Simulation summary

With r²SCAN+rVV10, we obtain for a surface O atom (bonded to 3 Zn; 2.7 Å below the adsorbate-free surface's top heavy atom) beside intact adsorbed aniline on fluorinated ZnO(10-10) (wurtzite) with F at 11.9 per nm² (at a coverage of 0.75/nm²) (remark: the surface is metastable, as it has a lower form; a bond of the surface opens) a shortest bond length O-Zn of 1.87 Å and a longest bond length O-Zn of 1.91 Å.